Simulation summary

Crystal & Symmetry & System & Functional & Remark & Result \\
\hline
Fe8N & - & (101) film, about 8 Å thick & r2SCAN & - & work function φ 4.76 eV \\
9R perovskite BaSiO$_{3}$ & - & - & DD-PBE0 & - & calculated E$_{gap}$ 6.09 eV \\
Zr3NiCu2Al3 & P-62m & (10-10) surface, 11.2 Å film & r2SCAN & - & electronic density of states near the Fermi level (within about 0.2 eV) 0.578 states/eV per atom \\
La$_{6}$SiGe$_{2}$Se$_{3}$ & P$\bar{1}$ & Sb dopant on a Ge site (SbGe), 1/6 substitution & HSE06 & - & calculated E$_{gap}$ (HOMO-LUMO) 0.000 eV \\
W$_{4}$NbS$_{5}$Se$_{5}$ & - & As dopant on a Se site (AsSe) (site 1 of 5) in a sheet, 1/10 substitution & r2SCAN & doubtful & work function φ 5.64 eV \\
ScKSe$_{2}$ (10$\bar{1}$0) surface & P$\bar{3}$m1 & 13.6 Å slab & N12-SX & - & calculated direct gap E$_{g}$,dir 2.653 eV \\
SiAsS & P-1 & sheet, 1 layer & revTPSS & - & hole effective mass (harmonic mean over directions) 1.323 m0 \\
α-MgCl$_{2}$ & R$\bar{3}$m & two-dimensional structure, 1-layer-thick film & rSCAN & doubtful: it includes the strain energy of another functional's geometry & E$_{form}$ -2.16 eV atom⁻¹ \\
Ni$_{2}$PdCo & I$\bar{4}$m2 & - & PBEsol & - & calculated E$_{gap}$ 0.00 eV \\
Hg$_{3}$SnSe$_{4}$ & I$\bar{4}$2m & - & r2SCAN+D3(BJ)-ATM+SOC & doubtful: it includes the strain energy of another functional's geometry & E$_{form}$ -0.21 eV atom⁻¹ \\
VTl$_{2}$ClF$_{5}$ & I4mm & - & r2SCAN & - & volumetric mass density 5.819 g cm⁻³; avg. NN distance r$_{NN}$ 2.177 Å; lattice parameter along the a axis 6.340 Å; unit-cell parameter c 8.379 Å; mean nearest-neighbour distance of F 1.845 Å; mean nearest-neighbour distance of Cl 2.352 Å \\
Na$_{5}$HCl$_{4}$ & R$\bar{3}$m & - & PBEsol & - & elastic Debye temperature θ$_{D}$ 310.0 K \\
Sr2Pt3AuSi4 & P-4m2 & Hg substituting for Au, 1 in 4 & r2SCAN & - & energy of substitution 0.89 eV \\
BaPd2InGe & P4/nmm & (100) surface, 6.7 Å film & HSE06 & doubtful: it includes the strain energy of another functional's geometry & surface energy σ 0.71 J/m² \\
Pt$_{3}$W (001) surface & Pmmn & 9.7 Å slab & MS-B86bl & - & work function φ 5.21 eV \\
Zr$_{6}$N$_{5}$ & C2/m & - & r2SCAN & - & lattice parameter along the a axis 5.638 Å; b-axis length 9.730 Å; unit-cell parameter c 5.624 Å; volumetric mass density 7.056 g cm⁻³; avg. NN distance r$_{NN}$ 2.240 Å; conventional unit-cell parameter β 109.6 degrees \\
Ir$_{5}$Ta$_{3}$ & Cmmm & neutral missing Ta atom (VTa) (next to 8 Ir and 4 Ta), iridium-rich, 32 atoms/cell & PBEsol & - & energy of formation 1.18 eV \\
Co$_{4}$CaP$_{2}$ & P4$_{2}$/mnm & Y dopant on a Ca site (YCa), 1/4 substitution & TM & - & electronic density of states near the Fermi level (within about 0.4 eV) 0.929 states/eV per atom \\
In$_{3}$PtBa (100) surface & P4/nmm & 4.8 Å slab & HSE06 & - & calculated E$_{gap}$ 0.00 eV \\
V3Cr5 & Im-3m & neutral Cr vacancy (next to 2 Cr and 6 V), 32-atom cell, Cr-rich & HSE06 & doubtful: it includes the strain energy of another functional's geometry & energy of formation 2.52 eV \\
InAlNSb & P3m1 & (11-20) surface, 3.9 Å film & vdW-DF-cx & - & surface energy σ 0.40 J/m² \\
CrGa2Sb2 & Ibam & (010) surface, 5.8 Å film & TASK & - & electronic density of states near the Fermi level (within about 0.2 eV) 0.292 states/eV per atom; maximum local spin moment 3.450 μB \\
ordered Bi$_{2}$Si$_{0.5}$Ge$_{0.5}$O$_{5}$ & Cm & - & PBEsol & - & hole effective mass (harmonic mean over directions) 1.424 m0; median photon energy of the optical transitions 6.666 eV; ΔE$_{mix}$ vs. Cmc21 Bi$_{2}$SiO$_{5}$ and Cmc21 Bi$_{2}$GeO$_{5}$ 3.541 meV per atom \\
AcOCl (100) surface & P4/nmm & 8.4 Å slab & HSE06 & - & calculated direct gap E$_{g}$,dir 5.337 eV \\